Compound & Method & Ta-P distance (new bond in the first product) [Å] & Ta-P Mayer bond order (new bond in the first product) & Hirshfeld charge on the Ta in the first product [e] & H-Cl distance (new bond in the second product) [Å] & H-Cl Mayer bond order (new bond in the second product) \\
\hline
reaction of TaCl5 with PH3 to form Ta(PH2)Cl4 and HCl in the gas phase & ωB97X-D3(BJ) & 2.47 & 1.18 & 0.54 & 1.28 & 0.99 \\